Calculated properties

Compound  Symmetry  Theory  Result
ZrAl₂Ge  I-4m2, tetragonal  r2SCAN meta-GGA  density 5.30 g/cm³; cohesive energy 4.64 eV/atom; states at Fermi level 0.178 per eV per atom
Sr(OH)I  Pnma  r2SCAN meta-GGA  density 4.30 g/cm³; energy above competing phases -73 meV/atom; cohesive energy 4.10 eV/atom